Calculated properties

crystal  space group  functional  E_f [eV/atom]
Cu₃Y₂AlO₆  C2/m, #12  DFT-HSE06  -2.39